Computed values

formula & space group & case & functional & remark & result \\
\hline
Au3In & Pmmn & with the a axis shorter than b & DFT-PBEsol & not checked against measurements & ballistic conductance per area (across the (001) plane) 0.717 ×10¹⁵ S/m²; ballistic conductance per area (across the (100) plane) 0.846 ×10¹⁵ S/m²; ballistic conductance per area (across the (010) plane) 0.811 ×10¹⁵ S/m²; ballistic conductance per area (across the (110) plane) 0.850 ×10¹⁵ S/m²; ballistic conductance per area (across the (101) plane) 0.809 ×10¹⁵ S/m²; ballistic conductance per area (across the (011) plane) 0.774 ×10¹⁵ S/m² \\
Hf$_{2}$Al & I4/mcm & r2SCAN lattice parameters and atomic positions & DFT-r2SCAN & - & ballistic conductance per area (across the (001) plane) 0.697 ×10¹⁵ S/m²; ballistic conductance per area (across the (100) plane) 0.451 ×10¹⁵ S/m²; ballistic conductance per area (across the (110) plane) 0.446 ×10¹⁵ S/m²; ballistic conductance per area (across the (101) plane) 0.646 ×10¹⁵ S/m²; ballistic conductance per area (across the (111) plane) 0.605 ×10¹⁵ S/m² \\
hcp Sr & - & r2SCAN lattice parameters and atomic positions & DFT-HSE06 & - & ballistic conductance per area (across the (0001) plane) 0.317 ×10¹⁵ S/m²; ballistic conductance per area (across the (10-10) plane) 0.219 ×10¹⁵ S/m²; ballistic conductance per area (across the (11-20) plane) 0.226 ×10¹⁵ S/m²; ballistic conductance per area (across the (10-11) plane) 0.261 ×10¹⁵ S/m² \\
BaPd$_{2}$P$_{4}$ & I4/mmm & r2SCAN lattice parameters and atomic positions & DFT-r2SCAN & - & ballistic conductance per area (across the (001) plane) 0.201 ×10¹⁵ S/m²; ballistic conductance per area (across the (100) plane) 0.248 ×10¹⁵ S/m²; ballistic conductance per area (across the (110) plane) 0.266 ×10¹⁵ S/m²; ballistic conductance per area (across the (101) plane) 0.236 ×10¹⁵ S/m²; ballistic conductance per area (across the (111) plane) 0.247 ×10¹⁵ S/m² \\
La$_{4}$RuCd & F$\bar{4}$3m & r2SCAN lattice parameters and atomic positions & DFT-HSE06 & - & ballistic conductance per area (across the (001) plane) 0.181 ×10¹⁵ S/m²; ballistic conductance per area (across the (110) plane) 0.182 ×10¹⁵ S/m²; ballistic conductance per area (across the (111) plane) 0.180 ×10¹⁵ S/m² \\
Heusler YPd2Pb & Fm-3m & r2SCAN structure & LAK & the lattice has imaginary phonons at 295 K in one or more functionals & ballistic conductance per area (across the (001) plane) 0.557 ×10¹⁵ S/m²; ballistic conductance per area (across the (110) plane) 0.552 ×10¹⁵ S/m²; ballistic conductance per area (across the (111) plane) 0.565 ×10¹⁵ S/m² \\
YIrSi & Pnma & DFT-r2SCAN optimised structure, b$_{0}$ < a$_{0}$ < c$_{0}$ & DFT-r2SCAN & - & ballistic conductance per area (across the (001) plane) 0.234 ×10¹⁵ S/m²; ballistic conductance per area (across the (100) plane) 0.218 ×10¹⁵ S/m²; ballistic conductance per area (across the (010) plane) 0.303 ×10¹⁵ S/m²; ballistic conductance per area (across the (110) plane) 0.288 ×10¹⁵ S/m²; ballistic conductance per area (across the (101) plane) 0.229 ×10¹⁵ S/m²; ballistic conductance per area (across the (011) plane) 0.310 ×10¹⁵ S/m² \\
Sr$_{3}$Ir$_{4}$Sn$_{4}$ & I$\bar{4}$3m & r2SCAN lattice parameters and atomic positions & DFT-PBEsol & - & ballistic conductance per area (across the (001) plane) 0.260 ×10¹⁵ S/m²; ballistic conductance per area (across the (110) plane) 0.256 ×10¹⁵ S/m²; ballistic conductance per area (across the (111) plane) 0.248 ×10¹⁵ S/m² \\